First-principles data

We ran PET-MAD-S 1.6 (machine-learned potential) on a neutral Ge vacancy (next to 3 C) in Ge3C (space group P63mc) (32-atom cell, Ge-rich) and found that its formation energy is 0.73 eV.
We ran DFT-PBE on a neutral As-on-Bi antisite (site 2 of 7) in Bi7AsSe4 (space group P3m1) (36-atom cell, from the pure elements) and found that its formation energy is 0.15 eV.
We ran SevenNet-0 (machine-learned potential) on a neutral O vacancy (next to 1 Hf and 1 Zr) in Hf3ZrO8 (space group I-42m) (24-atom cell, from the pure elements) and found that its formation energy is 6.50 eV.
When a neutral S-on-Se antisite defect (S_Se) (site 1 of 3) in triclinic Sb4SSe3Te2 (space group P1, no. 1) (30-atom cell, from the pure elements) is calculated with optB88-vdW, the formation energy is -0.11 eV.
When a neutral Si-on-Te antisite defect (Si_Te) in rhombohedral CrSiTe3 (space group R-3, no. 148) (30-atom cell, from the pure elements) is calculated with rVV10, the formation energy is 1.87 eV.
We ran DFT-PBEsol on a neutral Ag vacancy (V_Ag) in monoclinic AgCu2Al3 (space group P2/m, no. 10) (36-atom cell, from the pure elements) and found that its formation energy is 0.73 eV.
When the neutral N interstitial (N_i) in L12 PdAu3 (32-atom cell, Au-rich) is calculated with MACE-MPA-0 (machine-learned potential), the formation energy is 3.45 eV.
We ran MACE-MPA-0 (machine-learned potential) on a neutral O interstitial in stishovite (SiO2) (space group P42/mnm) (24-atom cell, O-rich) and found that its formation energy is 5.37 eV.
When a neutral Zn vacancy (V_Zn) in trigonal Cd2HgZnS4 (space group P3m1, no. 156) (32-atom cell, from the pure elements) is calculated with DFT-PBEsol, the formation energy is 3.66 eV.
When a neutral N vacancy (V_N) (site 1 of 3) in trigonal Ga4Al2N3P3 (space group P3m1, no. 156) (36-atom cell, from the pure elements) is calculated with PET-OMat-S (machine-learned potential), the formation energy is 1.94 eV.
When a neutral F vacancy (site 1 of 3) in CsBrF4 (space group Immm) (24-atom cell, from the pure elements) is calculated with DFT-PBE (remark: doubtful: it includes the strain energy of another functional's geometry), the formation energy is 2.39 eV.
When a neutral Al-on-P antisite defect (Al_P) (site 4 of 6) in trigonal GaAlP2 (space group P3m1, no. 156) (36-atom cell, from the pure elements) is calculated with DFT-PBEsol, the formation energy is 3.96 eV.
When a neutral W vacancy (V_W) (site 1 of 2) in orthorhombic W2MoReS8 (space group Pmm2, no. 25) (24-atom cell, from the pure elements) is calculated with PET-OMat-S (machine-learned potential) (remark: doubtful: it includes the strain energy of another functional's geometry), the formation energy is 5.73 eV.
When a neutral W-on-Nb antisite in NbWS2Se2 (space group P-6m2) (24-atom cell, from the pure elements) is calculated with PET-OMat-S (machine-learned potential) (remark: doubtful: it includes the strain energy of another functional's geometry), the formation energy is 0.47 eV.
When a neutral Zr-on-Hf antisite defect (Zr_Hf) in hexagonal HfZrN2 (space group P-6m2, no. 187) (36-atom cell, from the pure elements) is calculated with PET-MAD-S 1.6 (machine-learned potential), the formation energy is -0.12 eV.
We ran DFT-r2SCAN on a neutral Se-on-S antisite defect (Se_S) (site 1 of 2) in trigonal Cd5ZnS2Se4 (space group P3m1, no. 156) (36-atom cell, from the pure elements) and found that its formation energy is 0.10 eV.
When a neutral Te vacancy in Sb2Se2Te (space group R3m) (under +2% of biaxial strain in the (0001) plane, 35-atom cell, from the pure elements) is calculated with DFT (LDA) (remark: doubtful: it includes the strain energy of another functional's geometry), the formation energy is 1.75 eV.
When a neutral Ti vacancy (V_Ti) (site 1 of 3) in orthorhombic TaTi3Si4 (space group Pmmm, no. 47) (32-atom cell, from the pure elements) is calculated with DFT-r2SCAN, the formation energy is 2.02 eV.
We ran BLYP on a neutral In vacancy (V_In) (next to 4 Sb) in tetragonal In3AsSb2 (space group I-4m2, no. 119) (30-atom cell, from the pure elements) (remark: doubtful: it includes the strain energy of another functional's geometry) and found that its formation energy is 1.04 eV.
We ran DFT-PBE on the neutral H interstitial (H_i) in monoclinic Hf2Ta3C5 (space group C2/m, no. 12) (30-atom cell, from the pure elements) and found that its formation energy is 1.21 eV.
We ran DFT-r2SCAN on a neutral Se vacancy (V_Se) in rhombohedral MgPbSeTe (space group R3m, no. 160) (28-atom cell, from the pure elements) and found that its formation energy is 2.88 eV.
When a neutral Zr vacancy (site 1 of 2) in HfZr3Nb2N6 (space group P-6m2) (48-atom cell, from the pure elements) is calculated with PET-MAD-S 1.6 (machine-learned potential), the formation energy is 3.51 eV.
When a neutral Au-on-Cu antisite defect (Au_Cu) (11-fold site) in orthorhombic Au3Cu3Sn2 (space group Amm2, no. 38) (32-atom cell, from the pure elements) is calculated with DFT-r2SCAN (remark: doubtful: it includes the strain energy of another functional's geometry), the formation energy is 0.19 eV.
We ran DFT-PBE on a neutral Al self-interstitial (Al_i) in orthorhombic InAlAsSb (space group Pmm2, no. 25) (32-atom cell, from the pure elements) (remark: doubtful) and found that its formation energy is 2.08 eV.
We ran SevenNet-0+D3(BJ) (machine-learned potential) on a neutral S vacancy (site 3 of 3) in SnPt2S6 (space group P-3m1) (36-atom cell, from the pure elements) and found that its formation energy is 1.02 eV.
When a neutral Zr vacancy (V_Zr) in cubic ZrW2 (space group Fd-3m, no. 227) (24-atom cell, W-rich) is calculated with rev-vdW-DF2, the formation energy is 6.11 eV.
We ran PBE+D3(BJ) on a neutral In vacancy (V_In) (site 4 of 4) in rhombohedral In4PAs3 (space group R3m, no. 160) (32-atom cell, from the pure elements) (remark: doubtful: it includes the strain energy of another functional's geometry) and found that its formation energy is 3.57 eV.
When the neutral H interstitial (H_i) in orthorhombic GaAs (space group Cmc21, no. 36) (under +1% of biaxial strain in the (10-10) plane, 32-atom cell, As-rich) is calculated with DFT-r2SCAN (remark: doubtful: it includes the strain energy of another functional's geometry), the formation energy is 1.93 eV.
When a neutral As self-interstitial (As_i) in trigonal In2GaSbAs2 (space group P3m1, no. 156) (36-atom cell, from the pure elements) is calculated with DFT-r2SCAN, the formation energy is 2.57 eV.
We ran DFT-PBE on the neutral Li interstitial (Li_i) in cubic ZnIn2S4 (28-atom cell, from the pure elements) and found that its formation energy is -0.56 eV.
We ran r2SCAN+rVV10 on a neutral Bi vacancy (V_Bi) in orthorhombic Bi2GeO5 (space group Cmc21, no. 36) (32-atom cell, from the pure elements) (remark: doubtful: it includes the strain energy of another functional's geometry) and found that its formation energy is 7.51 eV.
When a neutral Se self-interstitial (Se_i) in orthorhombic RuSeTe (space group Pmn21, no. 31) (24-atom cell, from the pure elements) is calculated with DFT-PBE, the formation energy is 3.94 eV.